Calculated properties

one tin atom on an unsupported 1H-phase MoSe₂ monolayer with one selenium vacancy on the upper side was studied in HSE06+rVV10 on r2SCAN+rVV10 geometries (remark: not checked against measurements; assumes that the spin changes freely), where its activation energy for passing through the sheet from above, starting from the landing site equals 6.09 eV and its out-of-plane diffusion barrier across the sheet from the bottom side, from the landing site equals 3.91 eV.
one W atom on free-standing monolayer GaSe with one Se vacancy in the upper face was studied in rev-vdW-DF2 on r2SCAN+rVV10 geometries (remark: not checked against measurements; a trap on the path costs more to leave; assumes that the spin changes freely; leaving the opening costs more), where its activation energy for passing through the sheet from above, starting from the landing site equals 2.50 eV and its out-of-plane diffusion barrier across the sheet from the bottom side, from the landing site equals 3.59 eV.
one Ni atom on free-standing monolayer h-BN with a single N vacancy was studied in RPBE on r2SCAN+rVV10 geometries (remark: not checked against measurements; leaving the opening costs more), where its activation energy for passing through the sheet from above, starting from the landing site equals 2.79 eV and its out-of-plane diffusion barrier across the sheet from the bottom side, from the landing site equals 2.79 eV.
Within RPBE on r2SCAN+rVV10 geometries, one Nb atom on free-standing pristine monolayer h-BN (remark: not checked against measurements; assumes that the spin changes freely) is found to have an energy barrier for passing through the monolayer from the landing site of 4.28 eV.